DFT results

compound & system & method & longest Ti-C bond length within the adsorbate [Å] & C-C bond length within the adsorbate [Å] & longest Ti-Cl bond length within the adsorbate [Å] \\
\hline
TiCpCl3 adsorbed on Si-terminated C54-TiSi2(111) precovered with 3.7 N(CH3)2 per nm² & periodic surface cell of 1.36 square nanometres & rev-vdW-DF2 & 2.39 & 1.42 & 2.27 \\